First-principles data

formula, space group, case, functional, result
BiInCs2Cl6, "P4/mmm, no. 123", using the Cs2AuBiCl6 cell parameters, PBEsol, mean distance to the nearest neighbour 2.871 Å; mean distance from the In site to its 6 nearest neighbours 2.713 Å
Cr2BaF8, "I422, no. 97", -, r²SCAN, largest spin moment on one atom 2.900 μB
SnGe, Cm, -0.5% biaxial strain in the (001) plane, PET-OMat-S (machine-learned potential), "energy relative to the unstrained cell 0.270 meV/atom; mean in-plane stress, positive in tension -0.343 GPa"
ZrCe3O8, "C2/m, no. 12", -, r²SCAN, volume 13 Å³/atom